DFT results

| formula | symmetry | case | functional | remark | E_f [eV] |
|---|---|---|---|---|---|
| Hf4C3Sb | P63/mmc | neutral C vacancy (site 1 of 2), 48-atom cell, from the pure elements | r2SCAN | doubtful | 2.1 |
| Ta₂W₂S₇Te | P1 | neutral vacant tantalum site (6-fold site), pure-element reservoirs, 24-atom supercell | rVV10 | doubtful: it relaxed to a cell whose proportions differ from the given one's by over 8% | 5.5 |
| Y₂FeIrGa₄ | Amm2 | neutral iridium-on-yttrium antisite defect (next to 2 Fe, 10 Ga, 3 Ir and 2 Y), pure-element reservoirs, 32-atom supercell | r2SCAN+rVV10 | not the ground state; doubtful: it includes the strain energy of another functional's geometry | 3.1 |
| Pb3SnS4 | Amm2 | neutral Sn-on-S antisite (next to 3 Pb and 2 Sn), 24-atom cell, from the pure elements | rev-vdW-DF2 | doubtful | 2.8 |
| Ti₃Cu | P4/mmm | neutral copper-on-titanium antisite defect (next to 4 Cu and 8 Ti), Cu-rich environment, 32 atoms per supercell | PBEsol | - | 0.4 |
| ZnGaSnSb₃ | Imm2 | neutral antimony-on-tin antisite defect, pure-element reservoirs, 30-atom supercell | HSE06 | doubtful: it includes the strain energy of another functional's geometry | 1.0 |
| Ag₅Cu₄ | I4mm | neutral vacant silver site (site 1 of 5), Ag-rich environment, 36 atoms per supercell | PBEsol | doubtful: it relaxed to a cell whose proportions differ from the given one's by over 8% | 0.9 |
| Cd₂HgS₃ | P6₃mc | neutral interstitial hydrogen atom, pure-element reservoirs, 36-atom supercell | PET-OMat-S (machine-learned potential) | - | 0.6 |
| SrCa₂WN₄ | Pmn2₁ | neutral vacant strontium site, pure-element reservoirs, 32-atom supercell | r2SCAN | - | 6.3 |
| SnPt3S2Se6 | - | neutral Se vacancy (site 2 of 6) in a sheet, 36-atom cell, from the pure elements | PBEsol | - | 2.0 |
| Mg₅P₈ | C2/m | neutral magnesium-on-phosphorus antisite defect (site 1 of 3), P-rich environment, 26 atoms per supercell | r2SCAN | - | 4.6 |
| Sr₃Sc₂Cu₂O₅Se₂ | I4/mmm | neutral vacant copper site, pure-element reservoirs, 28-atom supercell | HSE06 | doubtful: it includes the strain energy of another functional's geometry | 0.9 |
| Sr6Mg2N | Fm-3m | neutral Sr vacancy, 36-atom cell, from the pure elements | r2SCAN | - | 1.1 |
| La₂Ag₃CuAl₄ | P4̄m2 | neutral lanthanum-on-aluminum antisite defect (site 1 of 3), pure-element reservoirs, 40-atom supercell | MS-B86bl | doubtful: it includes the strain energy of another functional's geometry | 1.2 |
| Ru8GeSi7 | P4/mmm | neutral Si vacancy (site 5 of 5), 32-atom cell, from the pure elements | AM05 | doubtful: it includes the strain energy of another functional's geometry | 2.1 |
| SmTlS₂ | R3̄m | neutral thallium-on-samarium antisite defect, pure-element reservoirs, 28-atom supercell | PBEsol | - | 4.8 |